DFT results

DFT-LDA run on ordered Zr0.75Ti0.25N (space group I4/mmm), (100) facet, 9.0 Å thick film (remark: doubtful: it includes the strain energy of another functional's geometry) finished: specific surface energy = 1.81 J m⁻²
HISS+SOC run on Hg2MgSeTe2 (space group Cm), (010) facet, 9.0 Å thick film (remark: doubtful: it includes the strain energy of another functional's geometry) finished: specific surface energy = 0.22 J m⁻²
r2SCAN meta-GGA run on Y5Ge2O12 (space group C2/m), O-site S (site 3 of 4), 1-in-24 replacement finished: substitution energy E_sub = 1.46 eV
r2SCAN meta-GGA run on Co2IrTi3 (space group P-3m1), (10-10) facet, 3.7 Å thick film (remark: doubtful) finished: magnetic moment = 0.02 Bohr magnetons per atom